Simulation summary

compound; space group; functional; harmonic average of the effective mass of holes over crystal directions [m0]
AuO4Sb; I-4; mBEEF; 2.484